Simulation summary

Zr₃Te₂S₄ (P3m1) / r2SCAN+rVV10 / mean atomic volume: 25.5 Å3/atom
Al₅La₃O₁₂ (Ia-3d), gap: HSE06, wavelength: 589, thickness: 500 / r2SCAN with independent particles and HSE06's gap, at 589 nm / sub-direct-gap refractive index n(589 nm): 1.86 / Δn at 589 nm (for hν < direct E_g): 0.000
cubic NiSrO₃ / r²SCAN / crystal density: 5.89 g/cm3 / decomposition energy ΔE_d (compound minus competing phases): 211 meV atom⁻¹ / cohesive energy (E_coh): 4.74 eV atom⁻¹ / density of states at the Fermi level: 0.84 per eV per atom
Co₁₆Ta₆Si₇ (Fm-3m), (100) facet / r²SCAN / E_vac − E_F: 4.67 eV